DFT results

Compound	System	Functional	Remark	Result
Ge(111), with one H on each top Ge atom	surface Ge atom (bonded to 4 Ge; 0.8 Å below the surface's top heavy atom; one of 9 alike)	HSE06 ΔSCF on r2SCAN+rVV10 geometries	a 3p hole stands in for the 3d one	Ge 3d5/2 binding energy (referenced to the vacuum level, calibrated to one measured line) 33.89 eV; Ge 3d5/2 CLS relative to the substrate component 0.07 eV
gaseous bis(bis(trimethylsilyl)amido)germanium (Ge(hmds)2)	Ge atom (bonded to 2 N), isolated molecule	RPBE ΔSCF on r2SCAN+rVV10 geometries	a 3p hole stands in for the 3d one	Ge 3d5/2 binding energy (referenced to the vacuum level, calibrated to one measured line) 35.52 eV; Ge 3d5/2 core-level shift with respect to Ge bound to 4 H atoms in gaseous GeH4 -1.33 eV
gaseous tetramethylgermane (GeMe4)	Ge atom (bonded to 4 C), isolated molecule	HSE06 ΔSCF on r2SCAN+rVV10 geometries	a 3p hole stands in for the 3d one	Ge 3d5/2 binding energy (referenced to the vacuum level, calibrated to one measured line) 35.43 eV; Ge 3d5/2 core-level shift with respect to Ge bound to 4 H atoms in gaseous GeH4 -1.42 eV
Si0.5Ge0.5(100) surface with OH bound to the Si atom and H to the Ge atom of each dimer, on alternating sides of the row	surface Ge atom (bonded to H and 2 Ge, and to C of the adsorbate; 1.4 Å below the adsorbate-free surface's top heavy atom) beside reacted acetylacetone (enol) (inserted into a surface Ge-Si bond), coverage 0.82 per nm²	r2SCAN ΔSCF on r2SCAN+rVV10 geometries	one random arrangement of the alloy; a 3p hole stands in for the 3d one; other products may be lower	EB(Ge 3d5/2) (adsorbate-free surface E_vac = 0, calibrated to one experimental line) 33.65 eV; Ge 3d5/2 CLS relative to the substrate component 0.34 eV; Ge 3d5/2 core-level shift excluding final-state screening, relative to the same line of the substrate 0.04 eV; Ge 3d5/2 core-level shift from the substrate line (final-state part only) 0.30 eV